Calculated properties

| formula | functional | result |
|---|---|---|
| Ru(0001)-supported Ir<sub>3</sub>Pt | VASP (RPBE) | d-band centre -2.17 eV; lowest exchange energy with the second layer 0.13 eV; height of OH above the scaling line 0.12 eV; overpotential of oxygen reduction 0.925 V; overpotential of hydrogen evolution 0.10 V |
| Pt/Pd/Ir(111) surface strained by −1.8% | Our DFT code (PBE) | d-band centre -2.47 eV; lowest exchange energy with the second layer 0.08 eV; height of OH above the scaling line 0.28 eV; overpotential of oxygen reduction 0.471 V |